DFT results

SG4 predicts that a (010)-oriented surface of Zr5C4N (Immm, no. 71) (t_film = 9.3 Å) has a calculated bandgap energy of 0.00 eV.
hybrid DFT (HSE06) predicts that Mo2WAl (P4/mmm, no. 123) has a calculated bandgap energy of 0.00 eV.